Calculated properties

Ag$_2$ZnSnO$_4$ (No. 7) by r²SCAN (remark: doubtful: the gap is so narrow that the bands may be inverted) → hole eff. mass (directional harmonic avg.) 3.129 m₀
NaAgCd$_2$In$_2$S$_6$ (No. 6) by r²SCAN → hole eff. mass (directional harmonic avg.) 0.587 m₀
K$_2$Na$_2$ThO$_4$ (No. 12) by r²SCAN+D3(BJ)-ATM (remark: doubtful) → hole eff. mass (directional harmonic avg.) 3.824 m₀
KNaCdSnS$_4$ (No. 82) by r²SCAN → hole eff. mass (directional harmonic avg.) 0.951 m₀
Na6TeSeH2 (Fm-3m) by HSE06 → hole eff. mass (directional harmonic avg.) 0.900 m₀, Hill shear modulus 20.58 GPa, modulus of elasticity (Hill average) 50.40 GPa, mixing energy relative to Na$_3$TeH and Na$_3$SeH in the Pm$\bar{3}$m structure 7.532 meV atom⁻¹, ν$_{VRH}$ 0.225, longitudinal sound speed in the polycrystalline material 4.467 km s⁻¹
K3Ag3Sb2 (R-3m) by r²SCAN (remark: doubtful) → hole eff. mass (directional harmonic avg.) 0.661 m₀
tetragonal Ag$_{2}$BeS$_{4}$Sn (I$\bar{4}$2m, no. 121) by r²SCAN+SOC → hole eff. mass (directional harmonic avg.) 0.467 m₀
monoclinic AlGa$_{6}$InS$_{2}$Te$_{6}$ (Cm, no. 8) by r²SCAN+D3(BJ) → hole eff. mass (directional harmonic avg.) 0.313 m₀, mixing energy relative to InGa$_3$Te$_3$S and AlGa$_3$Te$_3$S in the P3m1 structure -8.352 meV atom⁻¹